When TiNbCu4Al2 [P4/mmm] (biaxial ε_∥ = -1%, (001) plane) is calculated with r2SCAN, the density of states within about 0.4 eV of the Fermi level is 0.486 states/eV per atom, the spin polarisation near the Fermi level is 2.95 %, the largest spin moment on one atom is 0.732 μB and the mean in-plane stress, positive in tension is -1.695 GPa.